First-principles data

| Crystal | Space group | Case | measured | Functional | Remark | Result |
|---|---|---|---|---|---|---|
| CaSn | Cmcm | - | - | revPBE+D3(BJ) | doubtful | Fermi velocity averaged over the Fermi surface 3.859 10⁵ m/s |
| TiAl2 | Fm-3m | - | - | GGA-PBEsol | - | Fermi velocity averaged over the Fermi surface 4.129 10⁵ m/s |
| GdPd3 | Pm-3m | - | - | r²SCAN | - | Fermi velocity averaged over the Fermi surface 5.753 10⁵ m/s; maximum site-projected spin moment 6.821 Bohr magnetons |
| AlB2-type holmium diboride | - | under biaxial strain of +2% in the (0001) plane, other dimensions fixed | - | r²SCAN | - | Fermi velocity averaged over the Fermi surface 5.783 10⁵ m/s; maximum site-projected spin moment 3.966 Bohr magnetons; E(ε) − E(0) 12.23 meV atom⁻¹; mean in-plane stress σ∥ (positive = tensile) 8.035 GPa |
| ZrTiN2 | P-6m2 | - | - | AM05 | doubtful | Fermi velocity averaged over the Fermi surface 4.451 10⁵ m/s |
| RhAl | P63/mmc | - | - | GGA-PBEsol | doubtful | Fermi velocity averaged over the Fermi surface 4.686 10⁵ m/s |
| Cu3In | P-3m1 | at 4 GPa | - | LDA | - | Fermi velocity averaged over the Fermi surface 8.585 10⁵ m/s |
| B2 IrAl | - | - | - | GGA-PBEsol | - | Fermi velocity averaged over the Fermi surface 4.612 10⁵ m/s |
| hcp nickel | P63/mmc | - | - | GGA-PBE | doubtful | Fermi velocity averaged over the Fermi surface 1.906 10⁵ m/s |
| germanium antimonide | Fm-3m | (001) biaxial strain, ε = +1% | - | r²SCAN | - | Fermi velocity averaged over the Fermi surface 14.73 10⁵ m/s; E(ε) − E(0) 2.686 meV atom⁻¹; mean in-plane stress σ∥ (positive = tensile) 1.784 GPa |
| L11 PtCu | R-3m | - | - | GGA-PBE | - | Fermi velocity averaged over the Fermi surface 7.351 10⁵ m/s; relative energy E_rel (reference: Cmmm structure) -69.89 meV atom⁻¹ |
| NaCl-type cadmium selenide | - | - | CdSe (P63mc): shear modulus 15.3 GPa, Young's modulus 50 GPa | GGA-PBE | - | Fermi velocity averaged over the Fermi surface 4.151 10⁵ m/s; Voigt–Reuss–Hill shear modulus 27.22 GPa; Young's modulus (Voigt–Reuss–Hill average) 70.99 GPa; elastic stiffness c11 102.8 GPa; elastic stiffness c12 39.24 GPa; elastic stiffness c44 24.55 GPa |